First-principles data

r²SCAN gives h-BN-like AlN with 8.33% Yb substitution on the cation sublattice, layers constrained to be planar (zero pressure, one Al$_{44}$Yb$_4$N$_{48}$ SQS) (remark: not checked against measurements) an energy relative to the wurtzite-type (B4) structure of 215.9 meV per formula unit.

ωB97X-D3(BJ) predicts that the transition state for the gas-phase ligand-exchange reaction MoCl$_4$ + SiH(CH$_3$)$_3$ → MoHCl$_3$ + SiCl(CH$_3$)$_3$ (triplet pathway) has a modulus of the imaginary frequency ω‡ of 144 cm^-1, a Mo···Si separation in the additional bonding contact between the reactants of 3.18 Å, a Mayer bond order of the additional Mo–Si bond between the two reactants of 0.16, a Σq_Hirshfeld (atoms of reactant 1) of -0.08 e and a total spin population on the atoms of the first reactant of 1.97.

r²SCAN predicts that a Zn atom (bonded to 3 O and 1 H; to 4 O without the defect; 1.56 Å from the defect) at an O vacancy holding one H (charge -1; as H on metal; the missing O was bonded to 2 Ga and 1 Zn; nearest metals Zn at 1.6 Å, Ga at 1.8 Å, Zn at 3.0 Å, Ga at 3.2 Å and Zn at 3.3 Å) in amorphous ternary oxide containing gallium and zinc in a mole ratio of 1 to 2 (remark: such values missed their lab check; a learned potential made the glass; metals trap two of the electrons, and in HSE06 such forms are almost never as stable as charge +1) has an electric quadrupole interaction constant C_Q(⁶⁷Zn) of -18.3 MHz and an asymmetry η$_Q$ of the quadrupole coupling tensor of 0.23.

r2SCAN+rVV10//rev-vdW-DF2 predicts that Rh(CO)(ads) on Rh(211) (remark: the same calculation in rev-vdW-DF2 missed its lab check; the slab's lower magnetic state isn't used) has a ΔE$_f$ [Rh(s), CH$_4$(g), H$_2$O(g), H$_2$(g) reference] of 1.13 eV.

r²SCAN predicts that a Hf atom occupying an In lattice site paired with a Mg atom occupying a Zn lattice site in IGZO (InGaZnO$_4$) (space group #10) (Ga/Zn row ordering, q = +1, In site with 6 In–O bonds of 2.17–2.23 Å) has a Bader charge of one O atom 3.0 Å from the defect center (higher value of the 2 types at that distance) of -1.31 e, a Bader charge on a single O atom at 3.2 Å from the defect centre of -1.32 e, a Bader charge on a single O atom at 3.5 Å from the defect centre of -1.34 e, a Bader charge on a single O atom at 3.8 Å from the defect centre of -1.31 e, a Bader charge on a single Ga atom at 4.1 Å from the defect centre of 1.89 e and a Bader charge on a single O atom at 4.2 Å from the defect centre of -1.30 e.

RPBE at r2SCAN's lattice gives H in an interstitial position paired with H in an interstitial position in α-alumina (charge 0, Ci symmetry, local vibrational mode: the highest of 5, mainly a stretch of H-H) a wave number within the harmonic approximation of 4627 cm^-1.

transition-state theory on r2SCAN on r2SCAN+rVV10 geometries gives one NH3 molecule in bond-switching model of amorphous SiO$_2$ at normal density (remark: not checked against measurements; the glass is a bond-switching model; uncertain by an order of magnitude or more; a real film may be far more permeable; in some cells a lower path may be missing) a log10 permeability in mol/(m s Pa) at 200 °C (dilute-gas limit, median of 5 cells) of -23.5, a log10 permeability in mol/(m s Pa) at 400 °C (dilute-gas limit, median of 5 cells) of -21.1 and a log10 permeability in mol/(m s Pa) at 900 °C (dilute-gas limit, median of 5 cells) of -18.7.

GGA-PBEsol predicts that polar orthorhombic (Pca21) ZrO2 with Sn on 3.12% of the cation sites (stress-free, one quasi-random Zr31SnO64 cell, uniform polarization reversal with the polar and spacer layers swapping roles) (remark: not checked against measurements; another path to the same state is lower) has a polarization reversal barrier of 96.2 meV per formula unit.

CCSD(T)//ωB97X-D3(BJ) gives the gas-phase DEA reaction GeOF + e⁻ → GeO + F⁻ (remark: not checked against measurements) a thermochemical threshold at 0 K of -0.87 eV.

rev-vdW-DF2 gives atomic Cl adsorbed on Al/Ni-terminated NiAl(110) precovered with 6.4 CH per nm² (0.94 nm² surface supercell) (remark: this method missed its lab check on clean surfaces; the surface itself rearranges; the layer has a lower arrangement that the search missed) a ΔE$_{ads}$ (negative for stable adsorption) of -3.39 eV and a change in adsorption energy relative to the clean surface (positive = weaker binding) of -0.07 eV.

r²SCAN predicts that interstitial F in amorphous In-Zn oxide (In:Zn = 1:3) (charge -1, as a fluoride ion, with F bonded to Zn at 2.05 Å, Zn at 2.05 Å, In at 2.19 Å) (remark: a learned potential made the glass) has a highest harmonic frequency from a partial Hessian of the defect atoms only of 361 cm^-1 and a Bader effective charge of that F of -0.80 e.

r2SCAN with HSE06 band edges predicts that interstitial Zn in FeSi-type RuSi (space group P213) (remark: an unsure finite-size correction; a lower state may be missing; such peaks were too low in GaN; this method missed its lab check on levels) has an emission maximum assuming radiative hole capture by a center of charge +1 of 0.36 eV.

HSE predicts that defect complex of an oxygen vacancy and an added hydrogen atom near the a-Al$_2$O$_3$/a-InGaZnO$_4$ heterointerface (in the amorphous Al$_2$O$_3$, 5.1 Å away from interface 1) (remark: one site in one model; shallow levels aren't counted; the passivant doesn't stay bonded at the defect) has an equilibrium charge state over the entire bandgap of amorphous InGaZnO$_4$ of 3 e.

HSE06 (partly with r2SCAN force constants) + T-matrix and Boltzmann transport gives an Au atom occupying a Ga lattice site in beta-gallium oxide (direction-averaged, octahedral Ga position, defect charge +2, carrier scattering of phonons omitted) (remark: the same calculation in r2SCAN missed its lab check on dopants that give free carriers; the defect's scattering is probably a little low) a critical defect concentration for a 10% drop in κ$_L$ at 300 K of 6.6e+19 cm^-3 and a critical defect concentration for a 50% drop in κ$_L$ at 300 K of 9.9e+20 cm^-3.

r2SCAN+rVV10 gives one Ge adatom on unsupported puckered single-layer GeS (remark: an unsure charge correction; such values missed their lab check) an acceptor ionization energy (0/-) of 1.89 eV, a (0/-) acceptor level below the conduction band of 0.10 eV, a Fermi-level position of the 0/-1 charge-state transition, with the vacuum level as zero of -3.45 eV, a (-/2-) double acceptor level above the valence band of 2.30 eV, a (-/2-) double acceptor level below the conduction band of -0.32 eV and a Fermi-level position of the -1/-2 charge-state transition, with the vacuum level as zero of -3.04 eV.

GGA-PBEsol predicts that monoclinic (P21/c) Hf0.5Zr0.5O2 with Al on 6.25% of the cation sites and compensating vacancies on 1.56% of the O sites (clamped to the polar phase's (111) plane at -1% biaxial strain, in its own lowest orientation, one quasi-random Hf15Zr15Al2O63 cell) (remark: not checked against measurements; the monoclinic phase is strongly distorted) has a pseudocubic short-axis length of 5.045 Å, an intermediate pseudocubic lattice constant of 5.125 Å and a max(a$_{pc}$, b$_{pc}$, c$_{pc}$) of 5.332 Å.

transition-state theory on RPBE with r2SCAN+rVV10's prefactor predicts that a lone tungsten adatom on a pseudomorphic Al monolayer film on Ru(0001) (remark: not checked against measurements; functionals disagree on its spin; the added element's arrangement is assumed) has a k$_{hop}$ per path along the easiest direction (T = 25 °C) of 9.1e+07 s⁻¹, a k$_{hop}$ per path along the easiest direction (T = 100 °C) of 7.1e+08 s⁻¹, a k$_{hop}$ per path along the easiest direction (T = 250 °C) of 7.3e+09 s⁻¹ and a k$_{hop}$ per path along the easiest direction (T = 400 °C) of 2.7e+10 s⁻¹.

scalar-relativistic r2SCAN gives an isolated pair of neutral Fe and Sn atoms (lowest electronic state found, classical scattering by the repulsive part of the potential, by centre-of-mass energy) (remark: not checked against measurements) a momentum transfer cross-section σ$_{mt}$ at a collision energy of 100 eV of 4.42 Å², a momentum transfer cross-section σ$_{mt}$ at a collision energy of 300 eV of 2.75 Å², a momentum transfer cross-section σ$_{mt}$ at a collision energy of 1000 eV of 1.46 Å² and a momentum transfer cross-section σ$_{mt}$ at a collision energy of 3000 eV of 0.779 Å².

r2SCAN+rVV10 gives the reaction Si-CH3 + H2 → Si-H + CH4 of one molecule with one Si-CH3 bond in organosilicate glass (SiCOH) with two methyl groups to three Si (modelled as Si27C18O45H54) (at one 1.84 Å bond picked for a low product, with the attacked Si bonded to 3 O and 1 C, and the leaving C to 3 H and 1 Si at angles of 107°, 112° and 113° to the bond, at the transition state) (remark: the glass is a bond-switching model; other bonds change too) a Bader charge on the attacked Si atom of 3.19 e, a Bader effective charge of the departing C atom of -0.54 e, an atoms-in-molecules (AIM) net charge of the molecule's attacking hydrogen of -0.52 e and a partial charge (Bader) on the transferred H of 0.10 e.

r2SCAN+rVV10 gives a slab model of the orthorhombic Pca21 ZrO$_2$ (011) surface (free-standing, 5 cation layers) (polar c axis, bare surfaces) (remark: not checked against measurements; includes the effect of the field from its faces' net charge; it may have no barrier to the lower form; only metastable) a surface excess energy per unit area relative to the parent crystal, averaged over both sides of 1.938 J m-2, a total energy relative to the bulk m-phase (P21/c) of 949.9 meV per cation and a relative energy (vs. this slab's lowest-energy structure found) of 45 meV per cation.

ωB97X-D3(BJ) predicts that gaseous GeMe2(OH)2 (name: dihydroxydimethylgermane) has a q$_{Hirshfeld}$(Ge) of 0.52 e, a Hirshfeld partial charge on each Me ligand of -0.05 e and a Hirshfeld partial charge of each hydroxide ligand of -0.20 e.

r2SCAN-D4/SMD//B3LYP-D4 with no outer waters predicts that the aqueous conversion of [Ba(NH3)(H2O)8]²⁺ (capped square antiprismatic, singlet) to [Ba(NH3)(H2O)6]²⁺ (capped trigonal prismatic, singlet) (water in the balanced reaction taken as liquid) (remark: not checked against measurements) has a standard Gibbs energy change (ΔG°, 25 °C) of -8.8 kJ/mol.

r²SCAN gives a P atom occupying a C lattice site paired with a C self-interstitial in 4H-silicon carbide (4H polytype, charge -1, C1 symmetry, local vibrational mode: the highest of 2, an asymmetric C-C-Si stretch) a wave number within the harmonic approximation of 1348 cm^-1, a harmonic frequency with ¹³C substituted for ¹²C at the defect C atom of 1314 cm^-1 and a harmonic LVM frequency ω with ¹³C instead of ¹²C at one neighbour 1.47 Å from the defect C atom of 1335 cm^-1.

GGA-PBEsol gives O-doped wurtzite Al$_{0.75}$Sc$_{0.25}$N with O on 6.25% of anion sites and charge-compensating vacancies on 2.08% of cation sites (zero pressure, one Al$_{35}$Sc$_{12}$N$_{45}$O$_3$ SQS) (remark: not checked against measurements) an a-axis lattice constant of 3.228 Å and a c-axis length of 4.994 Å.